Computed values

Ba3ZrHf2O9 (P4/mmm), V substituting for Hf, 1 in 4; RPBE; calculated largest Eg near the Fermi energy 1.272 eV; calculated HOMO-LUMO gap 0.000 eV
Al3Cu (Pm-3m), (1 1 1) surface, 6.8 Å thick; EAM (force field); surface energy σ 1.09 J/m^2